First-principles data

Q: What does DD-PBE0 on HSE06 geometries give for a vacancy of Hf next to a vacancy of O in monoclinic HfO2 in P21/c (charge -1, spin 1/2, on the O site with 3 Hf at a mean 2.08 Å, about C1 symmetry, nucleus: Hf with 7 O at 2.01 to 2.26 Å, 2.12 Å from the atom with the most spin) (remark: this charge is never the stable one; the isotropic part lacks core polarization)?
A: The isotropic ¹⁷⁷Hf hyperfine coupling a is -21.8 MHz and the axial ¹⁷⁷Hf hyperfine coupling b (A∥ = a + 2b) is -0.87 MHz.